Calculations on the K–Lu pair (neutral atoms, isolated) (energy: CM frame, scattering: classical, potential: repulsive part, state: lowest found) with scalar-relativistic ωB97M-V (remark: not checked against measurements) yield a cross section for momentum transfer at an energy of 100 eV of 4.36 Å², a cross section for momentum transfer at an energy of 300 eV of 2.61 Å², a cross section for momentum transfer at an energy of 1000 eV of 1.39 Å² and a cross section for momentum transfer at an energy of 3000 eV of 0.723 Å².

With rev-vdW-DF2, we obtain for the dissociation of adsorbed CH3CH(CH3)NH2 into adsorbed CH3C(CH3)NH2 and H on Rh(111) (remark: this method missed its lab check) an activation barrier relative to the adsorbed reactant of 0.80 eV and an E_a,app (from the gas-phase reactant) of -0.64 eV.

With rev-vdW-DF2 with HSE06 band edges, we obtain for Ti-site Er in anatase TiO2 (space group I4_1/amd, No. 141) (chemical potentials referenced to the elemental phases) (remark: the guest's 4f shell is frozen; not checked against measurements) a defect formation energy E^f for a mid-gap Fermi level of 1.50 eV and an equilibrium charge state for a mid-gap Fermi level of -1 e.

Calculations on a Ru atom (in C9H9O3Ru; bonded to 7 C) of the adsorbed product of the step Ru(dmbd)(CO)3 → C9H9O3Ru* + H* (Ru(dmbd)(CO)3 dissociates at a C-H bond of one of the diene's methyls; dmbd = 2,3-dimethylbutadiene) on clean Ru(0001) surface (at a coverage of 0.99/nm²) with PBEsol ΔSCF on r²SCAN+rVV10 geometries (remark: its lab check passed, but had no case like this; the product may have lower forms; a charge-transfer final state, so the main line may lie higher; less sure for a transition metal in a compound) yield a Ru 3d5/2 binding energy (referenced to the Fermi level, calibrated to one measured line) of 281.04 eV and a Ru 3d5/2 core-level shift with respect to the substrate line of 1.05 eV.

Calculations on an isolated pair of neutral C and Te atoms (lowest electronic state found, relative to the separate atoms) with scalar-relativistic CCSD(T) (remark: not checked against measurements) yield an E_int at R = 0.45 Å of 909.9 eV, an E_int at R = 0.5 Å of 681.1 eV, an E_int at R = 0.6 Å of 390.0 eV, an E_int at R = 0.7 Å of 232.7 eV, an E_int at R = 0.8 Å of 145.1 eV and an E_int at R = 0.9 Å of 93.80 eV.

With LAK on r²SCAN geometries, we obtain for an O atom (bonded to 1 Ga and 2 Zn; 2.98 Å from the defect) at interstitial H (charge +1; as a hydroxyl; nearest metals Zn at 2.4 Å, In at 2.4 Å, Zn at 2.6 Å, Ga at 2.7 Å and Zn at 2.9 Å) in amorphous In-Ga-Zn oxide (In:Ga:Zn = 2:2:1) (remark: such values missed their lab check; a learned potential made the glass) a ¹⁷O quadrupole coupling C_Q (eQV_zz/h) of 3.84 MHz.

With r²SCAN, we obtain for the 16 O atoms (those within 4 Å of the defect) at an O vacancy holding two H (charge 0; as two H on metals; the missing O was bonded to 3 In; nearest metals In at 2.0 Å, In at 2.2 Å, In at 2.3 Å, Ga at 3.0 Å and Zn at 3.1 Å) in amorphous mixed oxide of indium, gallium and zinc in the atomic proportions 4:2:3 (remark: not checked against measurements; a learned potential made the glass) a mean O 1s ΔBE (initial state, same atoms, defective minus defect-free) of 0.00 eV.

With optB88-vdW//rev-vdW-DF2, we obtain for C2H2* on tetragonal MoSi2(110) (Mo/Si termination) (remark: the same calculation in rev-vdW-DF2 missed its lab check) a binding energy to the surface (negative if bound) of -3.03 eV and a formation energy with CH4(g) and H2(g) as reference states of 1.40 eV.

Calculations on the reaction Ta-N + H2O → Ta-OH + H-N of one molecule with one Ta-N bond in Ta3N5 in non-crystalline form (at one 1.93 Å bond picked for a low transition state and for a low product, with the attacked Ta bonded to 6 N, and the leaving N to 2 Ta at an angle of 145° to the bond, at the transition state) with r²SCAN+rVV10 (remark: a learned potential made the glass; other bonds change too; the attacked bond doesn't fully break) yield a Bader atomic charge Q of the attacked tantalum centre of 2.62 e, a Bader charge of the leaving nitrogen of -1.40 e, a net atomic charge of the molecule's O from Bader analysis of -1.29 e and a partial charge (Bader) on the transferred H of 0.58 e.

With r²SCAN, we obtain for vacancy-mediated Zn diffusion on the Ir sublattice in fcc Ir (space group Fm-3m, No. 225) (path: the lowest for long-range travel) a migration energy of 2.44 eV.

Calculations on interstitial O in amorphous In-Ga-O with an In/Ga atomic ratio of 1/5 (at a site where it rests at charge 0 as a peroxide ion, with O bonded to Ga at 1.85 Å, Ga at 2.34 Å, and O bonded to Ga at 1.96 Å, In at 2.18 Å, Fermi level at the conduction band minimum, against ½O2) with r²SCAN (remark: a learned potential made the glass; not checked against measurements, and a related check on crystals missed; one site in one model) yield a defect formation energy E^f[X^q] for q = 0 of 0.87 eV.

Calculations on MoOCl4 adsorbed on amorphous HfO2 with 6.7 OH per nm² (coverage 0.84 per nm², reacted: split into MoOCl3 (on O) and Cl (on Hf), 1 Mo-Cl bond opened) with r²SCAN+rVV10 (remark: not checked against measurements; one small patch, and a learned potential made the glass; other products may be lower) yield a reaction energy for chemisorption from the gas, with reaction at the surface (negative = exothermic) of -2.23 eV.

Calculations on one extra Pb atom in 7% F fluorosilicate glass (SiOF) (charge: +1, configurational average over supercells) with r²SCAN+rVV10 on r²SCAN geometries (remark: not checked against measurements; the glass is a bond-switching model) yield an effective migration barrier over 10 Å, measured from the lowest site of 1.19 eV.

With r²SCAN+rVV10, we obtain for rutile-structured TiO2 with Ti-site co-substitution of 4 Sc and 4 Ta per 8-f.u. supercell (stress-free P-421m cell, most stable atomic arrangement found) (remark: not checked against measurements) an average Sc bond length of 2.101 Å, a shortest Sc–ligand distance of 2.069 Å, an effective coordination number (ECN) of scandium of 6, a largest scandium shift from the ideal position of 0.00 Å, an average Ta bond length of 1.984 Å and a shortest Ta–ligand distance of 1.931 Å.

With rev-vdW-DF2//r²SCAN+rVV10, we obtain for the reaction HF(g) → HF(surface, split or whole) on (010)-oriented β-Ga2O3 with a hydroxylated surface (5.8 bridging and 5.8 terminal OH per nm²), treated with HF to an adsorbed density of 0.7 nm⁻² (1.37 nm^2 surface supercell) (remark: not checked against measurements) an avg. reaction energy, zero to current coverage of -1.28 eV.

Calculations on the F–Cl pair (neutral atoms, isolated) (lowest electronic state found, relative to the separated-atom limit) with scalar-relativistic LDA (remark: not checked against measurements) yield an E_int at R = 0.1 Å of 11308.6 eV, an E_int at R = 0.125 Å of 7936.5 eV, an E_int at R = 0.15 Å of 5857.0 eV, an E_int at R = 0.2 Å of 3467.1 eV, an E_int at R = 0.25 Å of 2183.3 eV and an E_int at R = 0.3 Å of 1443.3 eV.

With r²SCAN, we obtain for S_i migration in w-AlN (path: the lowest for long-range travel, charge 0) (remark: a rival form or path lies close; not checked against measurements) an E_m(ΔV/V_0 = -1.5%, hydrostatic strain) of 1.357 eV, an E_m(ΔV/V_0 = +1.5%, hydrostatic strain) of 1.329 eV, a diffusion barrier at +2% equibiaxial strain in the (001) plane of 1.243 eV, an E_m under [100] uniaxial stress at -1% strain (most favourable orientation) of 1.335 eV and an E_m under [100] uniaxial stress at +1% strain (most favourable orientation) of 1.309 eV.

With RPBE on r²SCAN+rVV10 geometries, we obtain for one Mn atom on free-standing monolayer 1H-WS2 with two S vacancies, one in each face and as close as they can be (remark: not checked against measurements; assumes that the spin changes freely) a penetration barrier through the sheet from the landing site of 3.91 eV.

With r²SCAN, we obtain for hydrogen interstitial in melt-quenched amorphous InGaZnO4 (270 K/ps) (+1 charge, hydroxyl H on an O linked to Zn at 2.03, 2.07 Å and In at 2.33 Å, next O at 2.63 Å from H) (remark: a learned potential made the glass; this method's wavenumbers just missed their lab check) a harmonic O-H stretching frequency of 3752 cm-1, a bond length d(O-H) of 0.965 Å and a q_Bader(H) of 0.57 e.

With G₀W₀@r²SCAN + r²SCAN+rVV10 relaxation energies, we obtain for Si on Se's site in GeAsSe (space group Pnna) (remark: not converged with the cell's size; not checked against measurements) a trap level E_t − E_v (0/2+) of 0.56 eV.

With optB88-vdW//rev-vdW-DF2, we obtain for an adlayer of CH3CH(CH3)O on Al-terminated γ-TiAl(110) (1.37 nm² cell) (remark: not checked against measurements; the surface itself rearranges) a mean formation energy per adsorbate at 5.1 per nm², referenced to CH4(g), H2O(g) and H2(g) of 0.78 eV and a mean formation energy per adsorbate at 5.8 per nm², referenced to CH4(g), H2O(g) and H2(g) of 1.02 eV.

With r²SCAN+rVV10, we obtain for wurtzite GaN with B on 4.17% of the cation sites ((0001) film at -1% biaxial strain, one quasi-random Ga46B2N48 cell) (remark: not checked against measurements) a kt² of 0.9 %.

With PBE0-D3(BJ)/SMD//B3LYP-D4 with no outer waters and a literature proton hydration energy, we obtain for the aqueous equilibrium [Ni(OH)2(H2O)4] ⇌ [Ni(OH)3(H2O)3]⁻ + H⁺ (remark: the same calculation in ωB97M-V/SMD missed its lab check; the method's mean absolute error on like measurements is 4.1 log units) a pKa value at 25 °C of 17.0.

Calculations on MoO2Br2 adsorbed on Cu2O(100) with 5.6 bridging OH/nm² (model of native copper oxide) (simulation cell cross-section 1.43 nm²) with transition-state theory on optB88-vdW//r²SCAN+rVV10 (remark: not checked against measurements; an electron probably moves on adsorption; its electronic state is in doubt) yield a k_B T² d ln k_des/dT for molecular desorption at 250 °C of 0.99 eV, a base-10 logarithm of the rate constant for desorption of the intact molecule in s⁻¹ at 150 °C of 5.9, a base-10 logarithm of the rate constant for desorption of the intact molecule in s⁻¹ at 250 °C of 8.2, a base-10 logarithm of the rate constant for desorption of the intact molecule in s⁻¹ at 350 °C of 9.7 and a base-10 logarithm of the rate constant for desorption of the intact molecule in s⁻¹ at 450 °C of 10.7.

Calculations on the surface reaction SiN(CH3)2(ads) + H(ads) → HN(CH3)2(ads) + Si(ads) on Si-terminated IrSi(011) (lattice parameters b < a < c) with optB88-vdW//rev-vdW-DF2 (remark: not checked against measurements) yield a reaction energy at infinite separation of the adsorbed species of -0.08 eV.

With r²SCAN, we obtain for an O atom (bonded to 4 In; 3.21 Å from the defect) at an O vacancy holding two H (charge +2; as one H on metal and a hydroxyl; the missing O was bonded to 4 In; nearest metals In at 2.1 Å, In at 2.2 Å, In at 2.3 Å, In at 2.3 Å and In at 3.4 Å) in amorphous mixed oxide of indium, gallium and zinc in the atomic proportions 10:1:1 (remark: not checked against measurements; a learned potential made the glass; without the cell's charged background, about 0.2 eV higher per unit of positive charge; with the core hole its sign may differ) an initial-state chemical shift of the O 1s binding energy from its mean in the defect-free film of 0.40 eV and an O 1s BE shift (initial state only, same atom, defective minus pristine) of 0.13 eV.

With harmonic free energies on r²SCAN+rVV10//rev-vdW-DF2, we obtain for adsorbed layer of H atoms on Al-terminated NiAl(100) (cell cross-section 1.0 nm^2) (remark: not checked against measurements; rough, and ignores reactions) an equilibrium surface coverage at 200 °C under 10 Pa of H2 of 4.0 per nm², an equilibrium surface coverage at 300 °C under 10 Pa of H2 of 1.0 per nm² and an equilibrium surface coverage at 400 °C under 10 Pa of H2 of 0.0 per nm².

Calculations on NF3 adsorbed on the clean C54 TiSi2(001) surface (coverage 0.64 per nm², reacted: split into N (on Si and Ti), F (on Si) and 2 × F (on Ti), 3 F-N bonds opened) with optB88-vdW (remark: not checked against measurements; the thin slab distorts; the surface is metastable, as it has a lower form; other products may be lower) yield a reaction energy for chemisorption from the gas, with reaction at the surface (negative = exothermic) of -13.23 eV.

Calculations on an In atom (neighbours O at 2.07, 2.08, 2.14 and 2.15 Å; nearest metal In at 3.00 Å; 2.8 Å from the defect) at an O vacancy holding one H (charge 0; as H on metal; the missing O was bonded to 3 In and 1 Zn; nearest metals Zn at 1.9 Å, In at 2.2 Å, In at 2.8 Å, In at 3.4 Å and Zn at 3.8 Å) in amorphous mixed oxide of indium, gallium and zinc in the atomic proportions 1:1:2 with LAK on r²SCAN geometries (remark: not checked against measurements; a learned potential made the glass; the isotropic part lacks core polarization; this form is never the stable one in HSE06) yield an isotropic hyperfine constant A_iso of ¹¹⁵In of 181 MHz, a principal value of A(¹¹⁵In) with the smallest magnitude of 148 MHz, a middle eigenvalue of the In-115 hyperfine matrix (ordered by magnitude) of 150 MHz and a ¹¹⁵In hyperfine coupling tensor principal component (largest in magnitude) of 246 MHz.

Calculations on atomic I adsorbed on Ru/Si-terminated CsCl-type RuSi(110) with detailed balance with unit sticking on optB88-vdW//rev-vdW-DF2 (remark: the same calculation in rev-vdW-DF2 missed its lab check on binding energies) yield a common logarithm of the desorption rate coefficient k_des in s⁻¹ at 200 °C of -14.1, a common logarithm of the desorption rate coefficient k_des in s⁻¹ at 300 °C of -9.2 and a common logarithm of the desorption rate coefficient k_des in s⁻¹ at 400 °C of -5.8.

With PBEsol, we obtain for a freestanding NW (wire axis ∥ [100], D = 0.59 nm) of cubic Co (space group Fm-3m, No. 225) (9 atoms/cell) (remark: a lower magnetic state may have been missed) a density of states at the Fermi level of 1.34 states/(eV atom).

Calculations on a Zn atom (neighbours O at 1.90, 1.90, 1.98 and 2.22 Å; nearest metal Ga at 2.84 Å; 4.76 Å from the defect) at an O vacancy (charge +1; the missing O was bonded to 1 Ga and 2 Zn; nearest metals Ga at 1.7 Å, Zn at 2.0 Å, Zn at 2.3 Å, Ga at 3.2 Å and Ga at 3.5 Å) in amorphous oxide of Ga and Zn in the atomic ratio 1:2 with r²SCAN (remark: a learned potential made the glass; this form is never the stable one in HSE06) yield a local s spin magnetization inside the PAW sphere of 0.004 electrons, a p-electron spin moment of the atom within its PAW sphere of 0.004 electrons and a d-projected spin population within the atomic PAW sphere of 0.004 electrons.